crystal	case	theory	remark	result
gaseous C6F14	name: perfluorohexane	ωB97M-V//ωB97X-D3(BJ)	probably too low, as the hole spreads too widely	vertical IE 12.42 eV
gaseous GeH(OH)2	name: hydridodihydroxogermanium	CCSD(T)//ωB97X-D3(BJ)	not checked against measurements	vertical IE 8.57 eV; adiabatic ionization energy (AIE) 7.41 eV; VEA 1.17 eV; adiabatic electron affinity 1.95 eV; vertical photodetachment energy of the anion 2.67 eV
gaseous SeHMe	name: hydrido(methyl)selenium	CCSD(T)//ωB97X-D3(BJ)	-	vertical IE 9.01 eV
gaseous SiPh(OMe)	name: methoxo(phenyl)silicon	ωB97M-V//ωB97X-D3(BJ)	not checked against measurements	vertical IE 8.21 eV; adiabatic ionization energy (AIE) 7.74 eV; VEA 0.26 eV; adiabatic electron affinity 0.45 eV; vertical photodetachment energy of the anion 0.54 eV
gaseous SiCl3(OPh)	name: trichloro(phenoxy)silane	r2SCAN-D4//ωB97X-D3(BJ)	not checked against measurements	vertical IE 8.96 eV; adiabatic ionization energy (AIE) 8.39 eV; adiabatic electron affinity 0.72 eV; vertical photodetachment energy of the anion 2.75 eV
gaseous Ti(NMe2)(OH)2	name: (dimethylamido)dihydroxotitanium	r2SCAN-D4//ωB97X-D3(BJ)	not checked against measurements	vertical IE 6.47 eV; adiabatic ionization energy (AIE) 6.35 eV
gaseous MoCl3(NH2)	name: amidotrichloromolybdenum	CCSD(T)//ωB97X-D3(BJ)	not checked against measurements	vertical IE 8.20 eV; adiabatic ionization energy (AIE) 7.97 eV; adiabatic electron affinity 2.45 eV; vertical photodetachment energy of the anion 3.30 eV
gaseous Ni(PMe3)	name: (trimethylphosphine)nickel	PBE0-D3(BJ)//ωB97X-D3(BJ)	not checked against measurements; the double hybrid and the other functionals disagree; a ground state's spin is unsure	vertical IE 5.41 eV; adiabatic ionization energy (AIE) 5.25 eV; adiabatic electron affinity for forming the anion as weakly bound fragments 0.27 eV